At the r²SCAN level, InMo2N3 (P-6m2) shows a volume of 11.8 A^3/atom.
At the r²SCAN level, MoZn3N4 (I-42m) shows a net magnetization of 0.00 μB per atom.
According to r2SCAN+rVV10, AlScNiS4 (P4/nmm) has an enthalpy of formation of -1.20 eV atom⁻¹.
At the r2SCAN+U level, Ti2FeO6 (P4_2/mnm) shows a net magnetization of 0.00 μB per atom.
According to r2SCAN+rVV10, NbAlInSe5 (C2) has a calculated density of 5.14 g cm⁻³, an energy relative to competing phases of 37 meV atom⁻¹, an E_coh per atom of 4.20 eV atom⁻¹ and an electronic DOS g(E_F) of 0.21 per eV per atom.
According to r²SCAN, Ag4HfBa (Pmma) has a calculated density of 8.36 g cm⁻³, an energy relative to competing phases of 29 meV atom⁻¹, an E_coh per atom of 3.47 eV atom⁻¹ and an electronic DOS g(E_F) of 0.44 per eV per atom.
At the r²SCAN level, IrMg3O5 (C2/m) shows a volume of 10.3 A^3/atom.
According to r2SCAN+U, W2La2O7 (I4_1/a) has a net magnetization of 0.36 μB per atom.
According to HSEsol, TiPdO4 (Cmmm) has a volume of 10.1 A^3/atom.
At the r²SCAN level, Ru8VTi3Ge3Si (Pm-3m) shows a calculated density of 9.58 g cm⁻³, an energy relative to competing phases of 7 meV atom⁻¹, an E_coh per atom of 6.06 eV atom⁻¹ and an electronic DOS g(E_F) of 0.15 per eV per atom.
According to r²SCAN, BiMn2As (Pnma) has a bulk modulus of 51 GPa.
At the r2SCAN+rVV10 level, ZrThSe2S2 (P2_1/m) shows a calculated density of 5.76 g cm⁻³ and an E_coh per atom of 5.79 eV atom⁻¹.